Computed values

With r2SCAN, we obtain for the (11-20) face of CdGeO6Te (P312, #149) (5.1 Å film) a calculated E_g of 2.0 eV.
With SevenNet-0 (machine-learned potential), we obtain for AlMn6Sn5Zr (P-6m2, #187) an elastic tensor component C44 of 43.00 GPa and a Poisson's ratio (Hill) of 0.273.
Calculations on the (0001) face of In2Pd4Ti3 (P-3m1, #164) (8.5 Å film) with LDA yield a density of states within about 0.2 eV of the Fermi energy of 0.885 states/eV per atom.
Calculations on Al6TaV (P4/mmm, #123) with WC yield a density of states within about 0.4 eV of the Fermi energy of 0.245 states/eV per atom.
Calculations on a neutral Ni vacancy (13-fold site) in Ni5As2 (C2/c) (28-atom cell) with AM05 yield a density of states within about 0.4 eV of the Fermi energy of 0.682 states/eV per atom.
Calculations on the (11-20) face of BGa4P5 (R3m, #160) (3.7 Å film) with rMS-RPBEl (remark: doubtful: it includes the strain energy of another functional's geometry) yield an E_surf of 0.4 J/m².
In the lab, bulk Al2O3 (θ, C2/m) shows a band gap of 7.4 eV. With HSE06@PBE, we obtain for the (001) face of θ-alumina (10.9 Å film) a calculated E_g of 4.7 eV.
With LDA, we obtain for Al4Co2CuNi (P4/mmm, #123) a density of states within about 0.4 eV of the Fermi energy of 0.539 states/eV per atom, a degree of spin polarisation around E_F of -5.56 % and a maximum site-projected spin moment of 0.310 μ_B.
Calculations on a P dopant on a Se site (P_Se) (next to 1 Mn and 2 Pt) in a sheet of MnPt2Se6 (1 in 18) with r2SCAN+rVV10 yield a substitution energy of 1.2 eV.
Calculations on Br12Cs4Pb3Sn (I4/m, #87) with r2SCAN yield a volume per atom of 40 Å³ per atom.
Calculations on neutral H in an interstitial position (H_i) in C2HfTa3 (P63/mmc, #194) (48-atom cell, from the pure elements) with r2SCAN yield a formation energy of -0.8 eV.
Calculations on the (100) surface of Cs2SrPb2Se4 (C2/m) (8.3 Å film) with HSE03 yield a calculated lowest direct band-gap energy E_dir of 2.090 eV.
With HSE06+D3(BJ), we obtain for a Cl dopant on a Se site (Cl_Se) in Mo3S7SeTa (P3m1, #156) (1 in 4) (remark: doubtful: the cell isn't fully relaxed) a density of states within about 0.4 eV of the Fermi energy of 0.215 states/eV per atom.
Calculations on a Ni dopant on a Rh site (Ni_Rh) (site 2 of 2) in InRh3 (I4/mmm, #139) (6.67% Ni) with r2SCAN yield an a-axis length of 3.936 Å, a c lattice constant of 7.709 Å, an average distance from the dopant site to its 12 nearest neighbors of 2.743 Å and a relative change in mean atomic volume of -0.896 %.
With PBEsol, we obtain for Hg4PdZr3 (I4/mmm, #139) a density of states within about 0.4 eV of the Fermi energy of 0.940 states/eV per atom, a Voigt–Reuss–Hill shear modulus of 32.37 GPa, a Hill Young's modulus E_H of 88.93 GPa, a largest normal-mode wavenumber at the simulation cell's Brillouin-zone center of 203.8 cm-1, a Poisson's ratio (Hill) of 0.374 and a longitudinal sound velocity v_l (polycrystalline) of 3.617 km s⁻¹.
With LC-ωPBE, we obtain for BrCa3Cl2P (P4/mmm, #123) a volume per atom of 27 Å³ per atom.